DFT results

crystal & space group & method & rigidity modulus [GPa] & elastic modulus [GPa] & Poisson's ratio & density [g/cm³] & bulk modulus B [GPa] & elastic anisotropy index Aᵁ \\
\hline
PtTi$_{3}$C & Imma, no. 74 & r2SCAN & 101 & 258 & 0.28 & 8.21 & 193 & 0.16 \\